* PtAuAgZn (P4mm), Mn substituting for Pt, 1 in 8: r2SCAN+rVV10 density of states within about 0.4 eV of the Fermi level 0.284 states/eV per atom, spin polarisation near the Fermi level -5.96 %, net spin moment of the cell 4.345 μB, largest spin moment on one atom 4.219 μB
* 2H-TaS2, P_S, sublattice concentration 1/16: r2SCAN+D3(BJ) (remark: doubtful: the cells may differ in a second way, such as a distortion that only some of them made, so their differences needn't come from the stated change) density of states within about 0.4 eV of the Fermi level 0.584 states/eV per atom
* MgSc2Al9 (P4/mmm): OFR2 density of states within about 0.4 eV of the Fermi level 0.374 states/eV per atom
* CoCuAl3 (R3m): HSE03 density of states within about 0.4 eV of the Fermi level 0.314 states/eV per atom, spin polarisation near the Fermi level -18.66 %, largest spin moment on one atom 1.868 μB
* Pu2C3-type Gd2C3: HSE density of states within about 0.4 eV of the Fermi level 0.287 states/eV per atom, spin polarisation near the Fermi level -28.17 %, largest spin moment on one atom 7.018 μB
* TaPt12Al3 (P4/mmm), neutral B_i, 32-atom supercell: r²SCAN density of states within about 0.4 eV of the Fermi level 0.308 states/eV per atom
* Ag8CuIn3 (P3m1), neutral V_Ag (site 6 of 8), 48-atom supercell: HISS (remark: doubtful: the cells may differ in a second way, such as a distortion that only some of them made, so their differences needn't come from the stated change) density of states within about 0.4 eV of the Fermi level 0.245 states/eV per atom
* ThIrSi3 (I4mm), under -2% of biaxial strain in the (001) plane (on the ordered crystal's own axes): GGA-PBEsol density of states within about 0.4 eV of the Fermi level 0.398 states/eV per atom
* Nb10Mo (C2/m), neutral V_Nb (site 4 of 5), 33-atom supercell: HSE density of states within about 0.4 eV of the Fermi level 1.060 states/eV per atom
* V2W7 (P-3m1), Mo substituting for W (next to 1 V and 7 W), 1 in 28: mBEEF density of states within about 0.4 eV of the Fermi level 0.438 states/eV per atom
* Mg4Rh7As6 (Im-3m), Zn_Mg, sublattice concentration 1/8: optB88-vdW density of states within about 0.4 eV of the Fermi level 0.367 states/eV per atom
* MgAu8Al2 (P-1), Hg_Al, sublattice concentration 1/6: GGA-PBEsol density of states within about 0.4 eV of the Fermi level 0.254 states/eV per atom